Within r2SCAN, Li$_{3}$AlGa$_{2}$O$_{6}$ (No. 12) is found to have a hole conductivity effective mass (directional harmonic mean) of 1.662 mₑ.
Within PET-OMat-S (machine-learned potential), LiScAuAl (No. 216) is found to have a formation enthalpy of -0.65 eV/atom.